surface decomposition of SiHBr* to SiH* + Br* on the Si termination of TiSi2(111) in the C54 phase | harmonic transition-state theory on RPBE//rev-vdW-DF2 | log10(k1/s⁻¹), forward step, T = 200 °C 7.2 | log10(k1/s⁻¹), forward step, T = 300 °C 8.2 | log10(k1/s⁻¹), forward step, T = 400 °C 8.9 | base-10 logarithm of the per-site reverse rate constant in s⁻¹ at 300 °C and unit coverages 10.0
Al(Me-amd)I* → Al(Me-amd)* + I* on the Al/Rh-terminated RhAl(110) surface, Me-amd: N,N'-dimethylacetamidinate | harmonic transition-state theory on rev-vdW-DF2 (remark: this method missed its lab check on barriers; a pose with a barely broken bond is lower) | log10(k1/s⁻¹), forward step, T = 200 °C 12.3 | log10(k1/s⁻¹), forward step, T = 300 °C 12.3 | log10(k1/s⁻¹), forward step, T = 400 °C 12.4
reaction BC* → B* + C* on Si-terminated tetragonal WSi2(112) | harmonic transition-state theory on optB88-vdW//rev-vdW-DF2 (remark: the same calculation in rev-vdW-DF2 missed its lab check on barriers; the surface itself rearranges) | log10(k1/s⁻¹), forward step, T = 200 °C -5.4 | log10(k1/s⁻¹), forward step, T = 300 °C -2.2 | log10(k1/s⁻¹), forward step, T = 400 °C 0.1
Mo(CH2CHCH2)(CO)* → Mo(CH2CHCH2)* + CO* on Mo(110) | harmonic transition-state theory on rev-vdW-DF2 (remark: this method missed its lab check on barriers) | log10(k1/s⁻¹), forward step, T = 200 °C 2.9 | log10(k1/s⁻¹), forward step, T = 300 °C 4.8 | log10(k1/s⁻¹), forward step, T = 400 °C 6.1 | base-10 logarithm of the per-site reverse rate constant in s⁻¹ at 300 °C and unit coverages 8.9